{"formula": "[Mn(OH)3(H2O)3] in aqueous solution", "case": "octahedral coordination, spin multiplicity 5", "xc": "B3LYP-D4/C-PCM with 12 explicit outer waters", "average Mn–OH bond length [Å]": 1.898, "average Mn–OH₂ bond length [Å]": 2.269, "average number of solute–outer water hydrogen bonds with the solute as donor": 9, "average number of HBs accepted from the outer solvating waters": 5.5}